Calculated properties

Co$_{2}$FeMn (P4/mmm, #123) | DFT-r2SCAN | shear modulus G 125 GPa | elastic modulus 311 GPa
PrGeSi (Imma, #74) | DFT-r2SCAN | shear modulus G 21 GPa | elastic modulus 58 GPa
HfTiN (Cmmm) | DFT-r2SCAN | shear modulus G 114 GPa | elastic modulus 290 GPa
Pd$_{5}$Gd$_{3}$ (Cmcm, #63) | DFT-PBEsol | shear modulus G 24 GPa | elastic modulus 68 GPa
MoTa$_{2}$ (I4/mmm, #139) | DFT-r2SCAN | shear modulus G 58 GPa | elastic modulus 160 GPa
Zn$_{9}$Cu$_{2}$Y (I4$_{1}$/amd, #141) | DFT-PBEsol | shear modulus G 62 GPa | elastic modulus 156 GPa
cubic perovskite MoBaO$_{3}$ | r²SCAN+rVV10 | shear modulus G 99 GPa | elastic modulus 253 GPa [expt.: shear modulus = 94 GPa (cubic perovskite)]
Ca$_{7}$BaF$_{16}$ (Fm$\bar{3}$m, #225) | DFT-r2SCAN | shear modulus G 38 GPa | elastic modulus 100 GPa
Mo$_{4}$Ti$_{2}$Si$_{5}$ (Ibam, #72) | DFT-r2SCAN | shear modulus G 113 GPa | elastic modulus 288 GPa
Bi3Pt3O11 (Pn-3) | DFT-r2SCAN | shear modulus G 64 GPa | elastic modulus 170 GPa
WCr$_{7}$Ba$_{24}$O$_{48}$ (Cm, #8) | DFT-r2SCAN | shear modulus G 16 GPa | elastic modulus 41 GPa
AgZn2BO4 (Pmn21) | r²SCAN+rVV10 | shear modulus G 52 GPa | elastic modulus 140 GPa